When B on the C site neighboring B on the Si site in zinc-blende SiC (3C polytype, charge +1, spin 1/2, about Cs symmetry, nucleus: C with 4 Si at 1.88 to 1.90 Å, 3.09 Å from the atom with the most spin, mean of 2 alike) is calculated with HSE06 (remark: probably depends on the cell's size), the isotropic ¹³C hyperfine coupling a is 9.39 MHz, the axial ¹³C hyperfine coupling b (A∥ = a + 2b) is 8.24 MHz, the net spin on the atom (in its Voronoi cell) is 0.074 electrons, the net s spin on the atom (in its PAW sphere) is 0.003 electrons and the net p spin on the atom (in its PAW sphere) is 0.045 electrons.